Simulation summary

formula	space group	system	functional	average outward breathing displacement of the defect's nearest neighbours [angstrom]	largest host-atom relaxation distance [angstrom]
TaW3Se8	Pmm2	neutral Se vacancy (site 3 of 4), 24-atom cell	r²SCAN+D3(BJ)	-0.193	0.247
SrIrNiZn	R3m, #160	neutral point defect Va_{Zn}, cell size N_atoms = 32	r2SCAN	-0.036	0.207